Computed values

crystal, space group, case, theory, remark, calculated band gap [eV], experiment
Na3AuTe2, "R-3c, #167", -, DD-r2SCANH, -, 3.38, -
As4Se3Te3, "Cm, #8", -1% biaxial strain in the (100) plane, M08-SO, -, 2.45, "unstrained As2Se1.5Te1.5 (alloy, amorphous): optical gap 0.94 eV (optical absorption edge)"
Mg2Hg2ZnSe5, "R3m, #160", -, HLE17, -, 1.05, -
AgCuMgSnTe4, "I-4, #82", +2% uniaxial strain along [001], GW (G₀W₀@HSE06), -, 0.85, -
GaY4N5, "Imm2, #44", -, hybrid DFT (HSE06), -, 2.52, -
ZrVBr6, "P-31m, #162", -, r2SCAN+D3(BJ), -, 1.19, -
SrZnSi, "P6_3/mmc, #194", on the lattice of BaZnSi, MS-PBEl, -, 0.00, -
CaLaIr, "I4mm, #107", on the lattice of CaLaNi, rMS-RPBEl, -, 0.00, -
RbTaSCl4, "C2, #5", -2% biaxial strain in the (010) plane, r2SCAN50, -, 6.24, -
CaCuSb, "P6_3/mmc, #194", -, hybrid DFT (HSE06), doubtful, 0.33, -
NbP2, "C2/m, #12", +1% biaxial strain in the (001) plane, SCAN+rVV10, -, 0.00, -
RbAlBr6, P1, -, vdW-DF3-opt1, -, 2.02, -